First-principles data

formula  system  functional  remark  result
substitutional nitrogen impurity (N_O) in amorphous InGaZnO$_4$ prepared by melt quenching at 3 K/ps  at an O site originally bonded to In at 2.06 Å, In at 2.09 Å, In at 2.10 Å  DD-PBE0  a learned potential made the glass; not checked against measurements, and a related check on crystals missed; one site in one model  energy change on filling the oxygen vacancy from ½N$_2$ (charge 0 before and -1 after, Fermi level at the conduction band edge, negative if favourable) 0.47 eV; energy change on filling the oxygen vacancy from ½N$_2$ (charge +2 before and -1 after, Fermi level at the conduction band edge, negative if favourable) -1.15 eV
amorphous indium gallium zinc oxide with an atomic ratio of In:Ga:Zn = 5:1:6  O atom (bonded to 2 In and 2 Zn; 3.04 Å from the defect) at an O vacancy (charge 0; the missing O was bonded to 3 In; nearest metals In at 1.3 Å, In at 2.2 Å, In at 3.0 Å, Zn at 3.3 Å and In at 3.3 Å)  r²SCAN  such values missed their lab check; a learned potential made the glass; includes a lasting rearrangement of the glass  ¹⁷O NMR quadrupolar coupling parameter C_Q -1.73 MHz; electric-field-gradient (EFG) asymmetry η 0.41
gas-phase reaction CoCp2 → CoCp + Cp  -  a collision-limit estimate on ωB97M-V//PBE0-D3(BJ) with Lindemann falloff  not checked against measurements; unsure, as CCSD(T) disagrees; a ground state's spin is unsure  log10(k$_{max}$ / s⁻¹) at 300 °C in 100 Pa N$_2$, with k$_{max}$ an upper bound on the rate constant -11.6
amorphous sp²-bonded BN  one HCl molecule, at one cell's lowest site, centred 2.97 Å from the nearest atom of the undisturbed glass, closest contact H to N 2.17 Å, at rest  r2SCAN+rVV10  the glass is a bond-switching model; for the intact gas, which may also react with the glass  harmonic vibrational frequency of the guest's highest mode with the glass atoms frozen 2650 cm⁻¹; rigid-host harmonic frequency ω of guest mode 2 (in descending order of frequency) 450 cm⁻¹; harmonic wavenumber ν̃ of the 3rd highest guest mode in a rigid glass matrix 330 cm⁻¹; 4th highest harmonic frequency from the guest-only partial Hessian 140 cm⁻¹; 5th highest harmonic frequency from the guest-only partial Hessian 90 cm⁻¹; 6th highest harmonic frequency from the guest-only partial Hessian 50 cm⁻¹
hydroxylated monoclinic ZrO$_2$ ($\bar{1}$11) surface with a bridging OH density of 4.5 nm⁻²  reaction [C6H6N]* + Ru(tmm)(CO)3 → [C6H6N]Ru(tmm)(CO)2* + CO (Ru(tmm)(CO)3 = tricarbonyl(trimethylenemethane)ruthenium) at a full inhibitor layer of aniline (bound by aniline + OH* → C6H6N* + H2O; 2.3 per nm²), less one molecule per cell,, 1.33 nm² cell, gas at 10 Pa  transition-state theory on rev-vdW-DF2//r2SCAN+rVV10  not checked against measurements; an unconfirmed saddle; with estimated vibrations  base-10 logarithm of the unimolecular rate constant from the adsorbed state in s⁻¹ at 250 °C -6.6
a regular Si-Si bond with added S near the interface of SiO2 on Si(001) (model 2)  1.9 Å into the Si from interface 1  HSE06  one site in one model; this method missed its lab check  29Si isotropic hyperfine interaction at the main spin-bearing atom, charge state +1 -579.8 MHz
ligand substitution in aqueous medium ([Ti(OH)$_4$(H$_2$O)$_2$] + C$_6$H$_9$N$_3$O$_2$ ⇄ [Ti(C$_6$H$_8$N$_3$O$_2$)(OH)$_3$] + 3 H$_2$O)  ligand, in any protonation state: L-histidinate  ωB97M-V/C-PCM//B3LYP-D4 with no outer waters  not checked against measurements, and ωB97M-V/SMD's mean absolute error on binding constants is 8.1 log units  logarithm of the equilibrium constant (log_10 K) at 25 °C 15.4
bare Cu(111) surface relative to amorphous SiO$_2$ with 4.1 OH nm⁻²  initial uptake of HfCl4 after the inhibitor 3-hexyne (100 Pa; a full layer wherever it stays), precursor at 10 Pa  transition-state theory on rev-vdW-DF2//r2SCAN+rVV10 (no better than guessing on published processes)  this method missed its lab check on sticking probabilities; first steps on ideal surfaces, not a film's selectivity; one patch of a glass that a learned potential made; the limits are for a further step that takes 1 s or no time; the slab has a lower form; this approach missed its lab check on selectivity; uptake on Cu(111) is rough  minimum log10 ratio of the uptake rate on Cu(111) to that on SiO$_2$ at 150 °C -8.7; minimum log10 ratio of the uptake rate on Cu(111) to that on SiO$_2$ at 250 °C -13.2; minimum log10 ratio of the uptake rate on Cu(111) to that on SiO$_2$ at 350 °C -10.1; log10(uptake rate on Cu(111) / uptake rate on SiO$_2$) at 150 °C, upper limit 0.1; log10(uptake rate on Cu(111) / uptake rate on SiO$_2$) at 250 °C, upper limit -2.0; log10(uptake rate on Cu(111) / uptake rate on SiO$_2$) at 350 °C, upper limit 0.9